Simulation summary

At the rVV10 level, Li2ReCl6 [P-31m] (on the lattice of Li2ReBr6) shows a Voigt–Reuss–Hill shear modulus of 3.68 GPa, a Young's modulus (Voigt–Reuss–Hill average) of 8.27 GPa, an elastic stiffness coefficient c11 of 23.30 GPa, an elastic stiffness coefficient c12 of 6.60 GPa, an elastic stiffness coefficient c13 of -1.93 GPa and an elastic stiffness coefficient c33 of 2.07 GPa. At the DFT (PBEsol) level, K2HgSiTe4 [P4/nbm] (P-42m order with 100% unlike pairs) shows a formation energy from the elements of -0.50 eV atom⁻¹. At the DFT (r2SCAN) level, Ge₃Si₂C [P3m1] ((101̄0)-plane biaxial strain: +1%) shows a near-Fermi-level density of states (DOS, window half-width ≈ 0.4 eV) of 0.112 states/eV per atom, an elastic strain energy of 2.426 meV/atom and a direction-averaged in-plane stress σip (positive for tension) of 2.161 GPa. At the PET-OMat-S (machine-learned potential) level, Ca₃PbSe₄ [Imma] shows a polycrystalline transverse sound velocity of 2.470 km/s and a Debye temperature from elastic constants of 270.2 K. At the DFT (r2SCAN) level, Pt₄Ni₅ [C2/m] (ferromagnetic) shows a magnetic moment of 0.63 μ_B/atom. According to WC, PbCd4S3Se2 [I4mm] has a near-Fermi-level density of states (DOS, window half-width ≈ 0.2 eV) of 0.103 states/eV per atom. According to DFT (PBEsol), CsRbCa₂Bi₂ [P4mm] (remark: doubtful) has a hole effective mass (harmonic mean over directions) of 2.389 mₑ. According to DFT (r2SCAN), CrPtF6 [P-1] (on the lattice of CuPtF6) has a bulk modulus of 52 GPa. According to DFT (LDA), Cs₂Hg₂Br₂I₃Cl [Pm] (+1.6% [001] uniaxial strain, lateral dimensions fixed) (remark: doubtful: the cell may not be fully relaxed) has a hole effective mass (harmonic mean over directions) of 1.697 mₑ. At the DFT (r2SCAN) level, BaNiSi [P213] (on the lattice of BaPdSi) shows a nearest-neighbor distance averaged over all atoms of 2.568 Å and a mean Ni-site bond distance (CN = 3) of 2.390 Å. At the r2SCAN+D3(BJ)-ATM level, YRu₃AlSn [P6₃/mmc] ((0001)-plane biaxial strain: +2.4%) shows a V/N of 18.6 Å^3/atom. According to DFT (r2SCAN), Ni₆Mn₅Fe [C2/m] (remark: doubtful: it relaxed to a cell whose proportions differ from the given one's by over 8%) has a formation energy from the elements of -0.12 eV atom⁻¹.